[GGA-PBEsol] Mg2CoPtCu4 (I4/mmm) (remark: not the ground state): lowest optical phonon frequency at Γ (imaginary shown as negative) = 79.50 cm⁻¹
[GGA-PBEsol] CrSnO2 (P63/mmc), +0.75% biaxial strain in the (11-20) plane: lowest optical phonon frequency at Γ (imaginary shown as negative) = 37.51 cm⁻¹
[SevenNet-0 (machine-learned potential)] Sr2LuPO6 (Fm-3m): lowest optical phonon frequency at Γ (imaginary shown as negative) = 79.03 cm⁻¹
[PET-OMAD-S (machine-learned potential)] β′-molybdenum trioxide: lowest optical phonon frequency at Γ (imaginary shown as negative) = -28.72 cm⁻¹
[PET-OMat-S (machine-learned potential)] SnGeSi4 (Imm2): lowest optical phonon frequency at Γ (imaginary shown as negative) = 76.99 cm⁻¹, Tr(κ_L)/3 at 300 K = 43.13 W/(m·K), Tr(κ_L)/3 at 300 K with zero isotopic mass variance = 48.26 W/(m·K)
[MACE-MPA-0 (machine-learned potential)] Mg4ZnSSe4 (R3m): lowest optical phonon frequency at Γ (imaginary shown as negative) = 34.67 cm⁻¹
[r²SCAN] NaLiTa2S4 (P-3m1), -0.5% biaxial strain in the (0001) plane: lowest optical phonon frequency at Γ (imaginary shown as negative) = 45.87 cm⁻¹
[r²SCAN] Cs3AuBr2 (I4/mmm), on the lattice of Cs3AuI2: lowest optical phonon frequency at Γ (imaginary shown as negative) = 20.04 cm⁻¹, one-third of the trace of the high-frequency dielectric tensor = 2.567, mean long-wavelength refractive index = 1.602, Δn (n_e − n_o) = -0.015